Compound	Symmetry	System	Method	Remark	Result
C2N2Se4	P21/c, monoclinic	-	PET-MAD-S 1.6+D3(BJ) (machine-learned potential)	-	bulk modulus 11 GPa
RuCoAg2Al6	P3m1	-3.6% biaxial strain in the (10-10) plane	OFR2	-	density of states within about 0.2 eV of the Fermi level 0.355 states/eV per atom
C4H5N3Se	P-1, triclinic	at 3 GPa	r²SCAN+D3(BJ)	without LO-TO splitting	highest zone-center phonon frequency 3243 cm⁻¹
KFeF6	R-3, rhombohedral	cell parameters taken from KOsF6	r2SCAN	doubtful	mean electron effective mass 6.31 electron masses